Simulation summary

Tl2RhCl6 (space group R-3) / r²SCAN+rVV10 / DOS at E_F: 0.54 per eV per atom
Mg6Pt5 (space group Cmmm) / r2SCAN meta-GGA / DOS at E_F: 0.30 per eV per atom
LiAg3Ir2O6 (space group C2/m) / r2SCAN meta-GGA / DOS at E_F: 0.24 per eV per atom
La14Co3Au6 (space group P3m1) / r2SCAN meta-GGA / DOS at E_F: 1.02 per eV per atom
ScMg2Au (space group F-43m) / r2SCAN meta-GGA / DOS at E_F: 0.42 per eV per atom
Co4InAs3 (space group Imm2) / r2SCAN meta-GGA / DOS at E_F: 0.36 per eV per atom
YAgZn2 (space group Fm-3m) / r2SCAN meta-GGA / DOS at E_F: 0.35 per eV per atom
Sc5Au2Si2 (space group Cmce) / r2SCAN meta-GGA / DOS at E_F: 0.69 per eV per atom
Y4Bi3P (space group Cmmm) / r²SCAN+rVV10 / DOS at E_F: 0.13 per eV per atom
In3SbS2 (space group Pmn21) / r²SCAN+rVV10 / DOS at E_F: 0.31 per eV per atom
NbVMo14 (space group Cmmm) / r2SCAN meta-GGA / DOS at E_F: 0.49 per eV per atom
MoNi5Pt6 (space group Immm) / r2SCAN meta-GGA / DOS at E_F: 0.70 per eV per atom
GdNi3Al9 (space group R32) / r2SCAN meta-GGA / DOS at E_F: 0.18 per eV per atom
WNiP (space group P-62m) / r2SCAN meta-GGA / DOS at E_F: 0.80 per eV per atom
CaAgBi2 (space group P4/mmm) / r²SCAN+rVV10 / DOS at E_F: 0.39 per eV per atom
Sc2NiSi2 (space group P4/mbm) / r2SCAN meta-GGA / DOS at E_F: 0.41 per eV per atom
Ca2Cu3P4 (space group Ibam) / r2SCAN meta-GGA / DOS at E_F: 0.19 per eV per atom
Y4Mg2C (space group Cmmm) / r2SCAN meta-GGA / DOS at E_F: 0.45 per eV per atom
TiBiSb (space group Ima2) / r2SCAN meta-GGA / DOS at E_F: 0.27 per eV per atom
Ca3Cu9Al2 (space group Immm) / r2SCAN meta-GGA / DOS at E_F: 0.42 per eV per atom
CaLa2Si2 (space group P4/mbm) / r2SCAN meta-GGA / DOS at E_F: 0.34 per eV per atom
Pd4Pt5Ga4 (space group I4/m) / r2SCAN meta-GGA / DOS at E_F: 0.38 per eV per atom
Sc5Mg4Ga (space group P4/mmm) / r2SCAN meta-GGA / DOS at E_F: 0.80 per eV per atom
Ra2AgO3 (space group Immm) / r2SCAN meta-GGA / DOS at E_F: 0.10 per eV per atom
Sc3Rh2Zn (space group P4/mmm) / r2SCAN meta-GGA / DOS at E_F: 0.41 per eV per atom
CrIr5 (space group Cmmm) / r2SCAN meta-GGA / DOS at E_F: 0.75 per eV per atom
Hf5Ti (space group Imm2) / r2SCAN meta-GGA / DOS at E_F: 0.70 per eV per atom
La5SnTe4 (space group I4/m) / r²SCAN+rVV10 / DOS at E_F: 0.54 per eV per atom
TiNiIn5 (space group P4/mmm) / r2SCAN meta-GGA / DOS at E_F: 0.33 per eV per atom
FeAuAl2 (space group P4/mmm) / r2SCAN meta-GGA / DOS at E_F: 0.40 per eV per atom
La3AuZn2 (space group P4/mmm) / r2SCAN meta-GGA / DOS at E_F: 0.80 per eV per atom
VRhAl2 (space group P4/mmm) / r2SCAN meta-GGA / DOS at E_F: 0.63 per eV per atom